DFT results

mBEEF predicts that trigonal Bi2AgPt (No. 164) has a mean atomic volume of 24.0 Å³ per atom.
rVV10 gives orthorhombic InSbS3 (No. 36) a mean atomic volume of 24.7 Å³ per atom.
r2SCAN meta-GGA gives orthorhombic GaRhS (No. 31) a mean atomic volume of 16.2 Å³ per atom.
HSE06 hybrid DFT gives CoAl4 (I4/m) an average DOS within approximately ±0.2 eV of the Fermi level of 0.314 states/eV per atom.
DFT-LDA predicts that tetragonal CuSr2Ba2 (No. 123) has an average DOS within approximately ±0.2 eV of the Fermi level of 1.055 states/eV per atom.
GW (G0W0@PBEsol) predicts that monoclinic Zn4PbTe2Se3 (No. 8) has a calculated band gap Eg of 1.82 eV.
DFT-LDA gives tetrataenite (FeNi) (remark: doubtful) a mean carrier speed at the Fermi energy of 3.571 10⁵ m/s.
MS-PBEl gives trigonal Cu2YMgSi2 (No. 164) a calculated band gap Eg of 0.00 eV.